Calculated properties

With PBEsol, we obtain for a single Pt adatom on Hf(0001) a nearest-neighbor Hf distance at the saddle point of the minimum-barrier hop of 2.53 Å, a vertical distance above the clean surface's outermost atom at the saddle of the minimum-barrier hop of 1.82 Å and an abs(μ_spin) on the adatom (Hirshfeld, easiest-hop saddle) of 0.00 μB.